Relaxed structures from a DFT study of the Ga vacancy at the Ga core of the Frank partial of vacancy type in GaAs (F-43m)

They can include metastable forms and reference structures, such as a clean host or a free molecule. Learned potentials proposed many of the starting structures, and made any amorphous part.

The defect in the dipole's cell (As308Ga307, charge -3), relaxed in r2SCAN:
615
Lattice="21.3215 -21.2769 -1.8854 20.0624 21.2769 1.9412 0 0 16.0337" pbc="T T T"
As 23.977 -11.87 0.05
Ga 26.296 -11.011 0.03
As 26.306 -8.55 0.034
Ga 28.534 -7.487 0.01
As 33.059 -7.409 0.033
Ga 7.865 -6.649 0.044
As 28.551 -5.057 0.025
Ga 24.027 -4.522 0.042
As 7.911 -4.18 0.034
As 35.275 -3.72 0.048
Ga 10.275 -3.622 -0.036
Ga 30.482 -3.448 0.031
Ga 3.355 -2.966 0.029
As 24.196 -2.094 0.04
Ga 26.527 -1.229 0.027
As 3.499 -0.479 0.042
As 37.721 -0.36 0.047
As 19.107 -18.349 0.088
Ga 21.491 -17.584 0.092
As 21.585 -15.12 0.071
Ga 23.945 -14.335 0.06
Ga 16.94 -14.112 0.075
As 17.001 -11.644 0.069
Ga 19.347 -10.951 0.063
Ga 12.427 -10.419 0.075
As 19.382 -8.5 0.061
As 12.443 -7.963 0.086
Ga 21.707 -7.75 0.052
Ga 14.81 -7.398 0.057
Ga 35.269 -6.238 0.052
As 21.721 -5.304 0.053
As 14.842 -4.966 0.059
Ga 17.187 -4.331 0.065
Ga 37.632 -2.856 0.054
As 17.236 -1.911 0.088
Ga 19.555 -1.182 0.068
Ga 12.688 -0.602 0.089
Ga 14.946 2.12 0.213
As 12.591 1.735 0.857
Ga 9.476 7.597 1.798
Ga 31.803 0.955 1.868
As 7.368 6.192 1.938
As 14.086 7.668 1.924
As 9.537 10.058 1.879
As 16.307 11.029 1.95
Ga 11.682 11.379 1.915
Ga 27.469 -14.275 2.033
As 27.483 -11.769 2.037
Ga 29.686 -10.569 2.008
As 29.756 -8.104 2.02
Ga 25.149 -7.761 2.041
Ga 31.866 -6.678 2.016
As 31.851 -4.163 2.005
As 4.502 -3.852 2.032
Ga 6.888 -3.18 2.044
Ga 34.043 -2.906 2.047
Ga 23.018 -1.268 2.029
As 7.159 -0.675 2.034
As 34.061 -0.297 2.035
Ga 4.813 0.308 2.025
Ga 38.955 0.446 2.049
As 23.001 1.163 2.043
Ga 25.326 1.914 2.03
As 4.973 2.813 2.006
As 32.151 3.446 2.004
Ga 7.384 3.612 2.01
Ga 34.528 4.008 2.016
As 25.316 4.329 2.024
As 18.535 4.518 2.045
Ga 27.675 4.869 2
Ga 20.827 5.29 2.027
As 34.648 6.501 2.01
As 27.73 7.316 2
As 20.847 7.732 1.995
Ga 30.102 7.841 2.007
Ga 23.164 8.463 1.997
Ga 16.333 8.586 1.966
As 30.122 10.3 2
As 23.189 10.908 1.983
Ga 25.531 11.584 1.989
Ga 18.612 11.862 1.965
As 25.564 14.034 1.978
As 18.638 14.319 1.955
Ga 20.977 15.096 1.966
As 21.048 17.556 1.958
As 22.682 -18.412 2.099
Ga 17.931 -17.501 2.091
As 25.126 -15.148 2.066
As 18.061 -15.02 2.079
Ga 20.422 -14.284 2.076
As 20.479 -11.82 2.067
As 13.543 -11.353 2.069
Ga 22.817 -11.047 2.056
Ga 15.894 -10.727 2.072
As 22.839 -8.591 2.055
As 15.919 -8.276 2.072
As 8.957 -7.586 2.053
Ga 18.267 -7.627 2.066
Ga 11.305 -6.978 2.06
As 25.143 -5.318 2.051
As 18.292 -5.19 2.069
As 11.321 -4.497 2.063
Ga 20.61 -4.457 2.057
Ga 27.398 -4.371 2.051
Ga 13.727 -4.12 2.064
As 20.696 -2.021 2.053
As 27.644 -1.96 2.128
As 13.696 -1.724 2.07
Ga 16.072 -1.076 2.078
As 16.249 1.317 2.089
Ga 18.52 2.087 2.059
Ga 13.981 5.271 2.128
As 11.559 4.764 2.524
As 12.738 1.497 3.378
As 10.849 6.9 3.673
Ga 29.532 -1.673 3.822
Ga 12.894 8.3 3.909
As 12.887 10.735 3.923
As 15.146 14.258 3.942
As 17.505 17.596 3.947
As 19.973 20.87 3.947
Ga 26.284 -11.028 4.045
As 26.29 -8.57 4.047
As 12.445 -7.952 4.043
Ga 28.523 -7.554 4.033
As 33.054 -7.416 4.016
As 28.519 -5.164 4.048
As 35.285 -3.727 4.041
Ga 3.354 -2.97 4.028
Ga 19.556 -1.174 4.046
As 3.498 -0.484 4.001
Ga 1.163 0.39 3.994
As 30.547 0.507 3.978
Ga 35.354 0.502 4.019
Ga 21.867 2.002 4.045
Ga 15.031 2.117 4.023
As 8.556 2.611 4.042
As 35.615 3.036 4.027
Ga 3.754 3.649 3.992
As 28.73 4.083 4.05
As 21.918 4.439 4.036
Ga 31.12 4.44 4.023
Ga 24.232 5.168 4.038
Ga 17.427 5.343 4.047
As 31.206 6.908 4.015
Ga 33.567 7.46 4.016
As 24.274 7.602 4.002
As 17.437 7.778 3.989
Ga 26.618 8.242 3.983
Ga 19.735 8.577 3.999
As 26.644 10.682 3.986
As 19.749 11.026 3.976
Ga 29.016 11.231 3.999
Ga 15.13 11.781 3.953
Ga 22.076 11.784 3.984
As 22.12 14.241 3.973
Ga 24.473 14.952 3.983
Ga 17.464 15.127 3.957
Ga 19.871 18.393 3.956
As 19.108 -18.35 4.099
Ga 21.494 -17.589 4.103
As 21.584 -15.124 4.083
Ga 23.943 -14.343 4.074
Ga 16.938 -14.12 4.08
As 23.968 -11.877 4.062
As 16.997 -11.653 4.074
Ga 19.343 -10.958 4.071
Ga 12.433 -10.407 4.058
As 19.374 -8.508 4.069
Ga 21.699 -7.761 4.061
Ga 14.808 -7.379 4.082
Ga 7.862 -6.656 4.06
Ga 35.268 -6.246 4.053
As 21.701 -5.319 4.064
As 14.833 -4.942 4.091
Ga 24.003 -4.544 4.056
Ga 17.183 -4.328 4.073
As 7.901 -4.188 4.063
Ga 30.568 -3.818 4.056
Ga 37.638 -2.853 4.062
As 24.042 -2.115 4.083
As 17.238 -1.908 4.06
Ga 26.314 -1.285 4.055
Ga 12.692 -0.791 4.126
As 37.714 -0.356 4.051
Ga 8.24 0.104 4.147
As 26.378 1.109 4.065
As 19.56 1.258 4.089
As 15.162 4.512 4.088
Ga 10.268 -3.656 4.167
Ga 11.034 3.105 4.243
As 10.342 -1.24 4.807
Ga 28.608 1.778 4.79
Ga 9.556 7.361 5.791
As 9.596 9.913 5.826
As 7.352 6.154 5.9
As 13.991 7.54 5.943
Ga 11.675 11.36 5.917
Ga 27.502 -14.307 6.048
As 27.495 -11.799 6.037
Ga 29.723 -10.65 5.961
As 29.78 -8.177 6.007
Ga 31.896 -6.754 6.037
As 4.47 -3.867 6.04
As 34.127 -0.343 6.039
Ga 4.67 0.329 6.026
Ga 31.911 0.835 6.006
Ga 25.221 1.895 6.048
As 4.955 2.815 5.996
As 32.147 3.384 6.023
Ga 7.38 3.604 6.017
Ga 34.516 4 6.029
As 25.337 4.326 6.035
Ga 27.672 5.032 6.029
Ga 20.811 5.28 6.042
As 34.644 6.493 6.023
As 27.711 7.433 6.015
As 20.858 7.724 6
Ga 30.107 7.858 6.013
Ga 16.249 8.519 5.984
Ga 23.172 8.464 6.004
As 30.13 10.315 6.007
As 23.19 10.907 5.99
As 16.283 10.983 5.963
Ga 25.536 11.563 5.997
Ga 18.592 11.838 5.977
As 25.564 14.019 5.99
As 18.629 14.301 5.964
Ga 20.97 15.087 5.973
As 21.044 17.55 5.962
As 22.693 -18.412 6.112
Ga 17.93 -17.5 6.099
As 25.142 -15.153 6.076
As 18.058 -15.019 6.088
Ga 20.419 -14.283 6.084
As 20.478 -11.818 6.076
As 13.532 -11.334 6.076
Ga 22.815 -11.044 6.067
Ga 15.892 -10.742 6.078
As 22.842 -8.587 6.065
As 15.917 -8.297 6.075
Ga 25.153 -7.753 6.052
As 8.971 -7.593 6.064
Ga 18.26 -7.635 6.074
Ga 11.354 -7.104 6.074
As 25.154 -5.307 6.056
As 18.279 -5.2 6.077
As 11.404 -4.676 6.08
Ga 20.593 -4.466 6.067
Ga 27.418 -4.359 6.052
As 31.892 -4.249 6.052
Ga 13.737 -4.016 6.097
Ga 6.836 -3.179 6.058
Ga 34.077 -2.951 6.051
As 20.619 -2.031 6.075
As 27.724 -1.938 6.059
As 13.842 -1.571 6.134
Ga 22.925 -1.267 6.071
Ga 16.189 -1.034 6.079
As 6.919 -0.656 6.079
Ga 38.961 0.444 6.056
As 22.933 1.161 6.057
As 16.047 1.371 6.13
Ga 18.384 2.103 6.078
As 18.506 4.531 6.071
Ga 13.892 5.089 6.077
As 12.103 3.452 6.383
As 10.369 -1.194 7.34
Ga 28.605 1.793 7.267
As 10.708 6.899 7.846
Ga 12.823 8.24 7.934
As 12.872 10.698 7.926
As 15.142 14.254 7.946
Ga 26.295 -11.035 8.047
As 26.295 -8.579 8.05
Ga 28.545 -7.602 8.026
As 33.071 -7.439 8.048
As 28.518 -5.202 8.04
Ga 10.276 -3.621 7.981
Ga 3.357 -2.967 8.046
Ga 26.349 -1.267 8.041
Ga 8.31 0.209 7.971
Ga 1.165 0.39 8.033
As 30.534 0.474 8.028
As 26.387 1.124 8.039
As 8.597 2.827 8.034
As 35.615 3.033 8.035
Ga 3.773 3.645 8.003
As 28.731 4.091 8.017
As 21.919 4.443 8.045
Ga 31.122 4.446 8.017
Ga 24.228 5.176 8.022
As 31.206 6.911 8.018
Ga 33.564 7.474 8.022
As 24.27 7.607 8.018
As 17.445 7.776 7.986
Ga 26.614 8.247 8.04
Ga 19.742 8.572 7.996
As 26.64 10.683 8.015
As 19.75 11.022 7.983
Ga 29.012 11.227 8.012
Ga 15.11 11.772 7.956
Ga 22.075 11.778 7.992
As 22.112 14.234 7.981
Ga 24.462 14.94 7.988
Ga 17.463 15.128 7.962
As 17.512 17.598 7.953
Ga 19.88 18.396 7.965
As 19.997 20.874 7.956
As 19.106 -18.349 8.104
Ga 21.492 -17.586 8.108
As 21.585 -15.122 8.088
Ga 23.945 -14.341 8.077
Ga 16.94 -14.114 8.093
As 23.974 -11.877 8.067
As 16.998 -11.648 8.086
Ga 19.344 -10.956 8.08
Ga 12.426 -10.421 8.093
As 19.375 -8.506 8.078
As 12.44 -7.965 8.103
Ga 21.699 -7.758 8.069
Ga 14.806 -7.4 8.074
Ga 7.865 -6.649 8.06
Ga 35.277 -6.256 8.068
As 21.702 -5.315 8.07
As 14.836 -4.968 8.075
Ga 24.005 -4.541 8.059
Ga 17.179 -4.333 8.083
As 7.911 -4.179 8.051
Ga 30.555 -3.854 8.051
As 35.29 -3.734 8.064
Ga 37.643 -2.856 8.07
As 24.067 -2.11 8.058
As 17.212 -1.912 8.105
Ga 29.491 -1.704 8.06
Ga 19.521 -1.176 8.086
Ga 12.688 -0.601 8.107
As 3.5 -0.48 8.058
As 37.713 -0.359 8.061
Ga 35.355 0.499 8.054
As 19.557 1.255 8.056
Ga 21.859 2.008 8.062
Ga 10.695 4.399 8.137
As 15.105 4.526 8.121
Ga 17.385 5.344 8.082
Ga 14.944 2.12 8.23
As 12.588 1.735 8.877
Ga 9.482 7.58 9.817
As 14.082 7.67 9.942
As 9.54 10.038 9.895
Ga 11.689 11.354 9.93
Ga 29.695 -10.605 10.034
As 29.77 -8.149 10.048
Ga 27.419 -4.365 10.04
As 31.897 -4.258 10.046
As 4.502 -3.852 10.05
As 27.708 -1.941 10.041
Ga 4.813 0.306 10.042
As 4.974 2.81 10.023
As 32.151 3.447 10.04
Ga 7.385 3.608 10.024
Ga 34.531 4.01 10.039
As 25.301 4.342 10.044
As 7.369 6.184 9.954
As 34.647 6.501 10.028
As 27.726 7.327 10.029
As 20.846 7.732 10.015
Ga 30.103 7.835 10.027
Ga 23.163 8.464 10.02
Ga 16.331 8.585 9.983
As 30.122 10.296 10.016
As 23.189 10.909 10.003
As 16.305 11.028 9.966
Ga 25.532 11.581 10.012
Ga 18.611 11.86 9.982
As 25.564 14.032 9.997
As 18.638 14.317 9.971
Ga 20.977 15.095 9.983
As 21.05 17.555 9.974
As 22.681 -18.413 10.116
Ga 17.933 -17.5 10.108
As 25.125 -15.152 10.083
As 18.063 -15.02 10.096
Ga 20.423 -14.283 10.093
Ga 27.469 -14.286 10.051
As 20.481 -11.819 10.084
As 27.484 -11.783 10.057
As 13.542 -11.354 10.086
Ga 22.819 -11.046 10.073
Ga 15.893 -10.729 10.089
As 22.843 -8.589 10.07
As 15.916 -8.278 10.089
Ga 25.156 -7.758 10.057
As 8.956 -7.587 10.069
Ga 18.262 -7.629 10.083
Ga 11.304 -6.979 10.078
Ga 31.898 -6.757 10.058
As 25.155 -5.31 10.057
As 18.283 -5.193 10.086
As 11.319 -4.497 10.081
Ga 20.598 -4.46 10.075
Ga 13.726 -4.12 10.082
Ga 6.888 -3.181 10.062
Ga 34.063 -2.934 10.062
As 20.649 -2.023 10.071
As 13.693 -1.725 10.091
Ga 22.95 -1.255 10.053
Ga 16.067 -1.074 10.104
As 7.158 -0.677 10.052
As 34.075 -0.313 10.053
Ga 38.954 0.447 10.063
Ga 31.86 0.955 10.052
As 22.986 1.172 10.063
As 16.245 1.318 10.11
Ga 25.309 1.932 10.061
Ga 18.516 2.087 10.084
As 18.534 4.519 10.066
Ga 27.654 4.887 10.054
Ga 13.98 5.271 10.146
Ga 20.826 5.291 10.051
As 11.56 4.76 10.538
As 12.736 1.496 11.4
As 10.85 6.894 11.698
Ga 12.89 8.299 11.93
Ga 28.522 -7.559 12.04
As 28.517 -5.17 12.046
Ga 30.57 -3.836 12.039
Ga 3.354 -2.969 12.045
As 24.045 -2.114 12.044
As 3.497 -0.484 12.017
Ga 1.162 0.389 12.011
Ga 15.027 2.119 12.045
As 35.617 3.038 12.047
Ga 3.753 3.645 12.008
As 31.205 6.906 12.035
Ga 33.567 7.459 12.037
As 24.274 7.602 12.024
As 17.434 7.778 12.008
Ga 26.621 8.233 12.021
Ga 19.733 8.577 12.019
As 12.884 10.735 11.951
As 26.645 10.676 12.01
As 19.748 11.026 11.994
Ga 29.015 11.23 12.016
Ga 15.129 11.778 11.971
Ga 22.075 11.783 12.004
As 22.12 14.24 11.991
As 15.147 14.254 11.964
Ga 24.473 14.952 12.001
Ga 17.465 15.126 11.974
As 17.509 17.595 11.964
Ga 19.874 18.392 11.972
As 19.972 20.87 11.961
As 19.108 -18.349 12.116
Ga 21.494 -17.589 12.12
As 21.584 -15.124 12.101
Ga 23.943 -14.344 12.09
Ga 16.939 -14.118 12.098
As 23.968 -11.878 12.08
As 16.999 -11.651 12.091
Ga 19.345 -10.957 12.088
Ga 26.284 -11.029 12.06
Ga 12.432 -10.409 12.076
As 26.289 -8.572 12.063
As 19.376 -8.507 12.085
As 12.444 -7.952 12.06
Ga 21.7 -7.76 12.075
Ga 14.808 -7.379 12.1
As 33.056 -7.418 12.084
Ga 7.862 -6.657 12.077
Ga 35.269 -6.247 12.076
As 21.703 -5.318 12.075
As 14.832 -4.942 12.109
Ga 24.004 -4.543 12.06
Ga 17.183 -4.328 12.094
As 7.901 -4.189 12.081
As 35.287 -3.729 12.069
Ga 37.639 -2.853 12.076
As 17.238 -1.908 12.087
Ga 26.316 -1.28 12.067
Ga 19.556 -1.174 12.083
Ga 12.692 -0.791 12.148
As 37.718 -0.356 12.065
As 30.579 0.479 12.087
Ga 35.362 0.504 12.055
As 26.406 1.113 12.061
As 19.562 1.258 12.112
Ga 21.87 2 12.076
As 8.554 2.61 12.059
As 28.738 4.058 12.075
As 21.918 4.438 12.061
Ga 31.123 4.438 12.069
As 15.159 4.515 12.109
Ga 24.23 5.169 12.069
Ga 17.425 5.343 12.068
Ga 10.268 -3.656 12.186
Ga 29.536 -1.686 12.209
Ga 8.239 0.104 12.164
Ga 11.032 3.107 12.261
As 10.341 -1.24 12.828
Ga 28.633 1.76 12.863
Ga 9.556 7.362 13.815
As 7.352 6.153 13.922
As 9.597 9.913 13.865
Ga 29.715 -10.615 13.987
As 29.766 -8.133 14.037
Ga 27.399 -4.363 14.041
As 27.675 -1.955 13.968
Ga 4.667 0.329 14.043
As 4.954 2.815 14.014
Ga 7.379 3.604 14.035
As 34.647 6.494 14.042
As 27.718 7.393 14.044
As 13.991 7.543 13.963
As 20.857 7.723 14.019
Ga 30.104 7.86 14.031
Ga 16.248 8.521 14.003
Ga 23.172 8.462 14.026
As 30.128 10.316 14.023
As 23.19 10.906 14.009
As 16.282 10.984 13.982
Ga 11.675 11.36 13.952
Ga 25.535 11.564 14.016
Ga 18.591 11.84 13.994
As 25.564 14.019 14.008
As 18.628 14.303 13.982
Ga 20.969 15.088 13.99
As 21.044 17.551 13.979
As 22.693 -18.41 14.129
Ga 17.929 -17.5 14.117
As 25.142 -15.148 14.093
As 18.059 -15.018 14.105
Ga 20.418 -14.282 14.102
Ga 27.501 -14.298 14.067
As 20.478 -11.818 14.093
As 27.495 -11.786 14.057
As 13.535 -11.33 14.093
Ga 22.814 -11.044 14.084
Ga 15.894 -10.738 14.094
As 22.839 -8.588 14.079
As 15.922 -8.293 14.092
Ga 25.148 -7.755 14.069
As 8.971 -7.593 14.081
Ga 18.266 -7.631 14.091
Ga 11.354 -7.104 14.092
Ga 31.866 -6.684 14.079
As 25.145 -5.313 14.063
As 18.289 -5.196 14.094
As 11.405 -4.677 14.098
Ga 20.606 -4.463 14.085
As 31.85 -4.164 14.096
Ga 13.739 -4.017 14.115
As 4.469 -3.864 14.057
Ga 6.835 -3.179 14.075
Ga 34.06 -2.93 14.065
As 20.669 -2.029 14.093
Ga 22.996 -1.279 14.093
Ga 16.192 -1.034 14.104
As 6.918 -0.654 14.096
As 34.141 -0.332 14.059
Ga 38.962 0.444 14.075
As 22.962 1.152 14.075
As 16.05 1.37 14.148
Ga 25.256 1.879 14.062
Ga 18.386 2.102 14.099
As 32.154 3.382 14.059
Ga 34.515 4.001 14.053
As 25.349 4.313 14.053
As 18.506 4.53 14.09
Ga 27.696 4.978 14.077
Ga 13.885 5.093 14.096
Ga 20.811 5.279 14.064
As 13.845 -1.573 14.155
Ga 31.902 0.824 14.165
As 12.097 3.454 14.403
As 10.367 -1.195 15.359
Ga 28.769 1.616 15.35
As 10.707 6.903 15.869
As 30.552 0.022 16.032
Ga 8.309 0.21 15.987
Ga 3.773 3.649 16.02
As 28.772 3.986 16.04
Ga 31.134 4.467 16.034
Ga 24.237 5.163 16.039
As 31.206 6.925 16.034
Ga 33.566 7.478 16.039
As 24.273 7.598 16.034
As 17.445 7.777 16.003
Ga 12.825 8.242 15.956
Ga 19.741 8.574 16.012
As 12.874 10.699 15.956
As 26.64 10.678 16.03
As 19.749 11.023 16
Ga 29.011 11.227 16.029
Ga 15.11 11.776 15.976
Ga 22.074 11.78 16.009
As 22.112 14.235 15.998
As 15.142 14.258 15.97
Ga 24.461 14.943 16.004
Ga 17.462 15.13 15.981
As 17.508 17.599 15.972
Ga 19.877 18.397 15.982
As 19.998 20.874 15.972
Ga 1.164 0.392 16.051
Ga 35.364 0.489 16.078
As 26.45 1.147 16.05
As 19.569 1.251 16.07
Ga 21.875 1.998 16.074
As 8.594 2.829 16.054
As 35.619 3.028 16.053
As 21.926 4.436 16.061
As 15.103 4.525 16.136
Ga 17.381 5.345 16.099
Ga 26.618 8.24 16.051
Ga 10.693 4.404 16.157
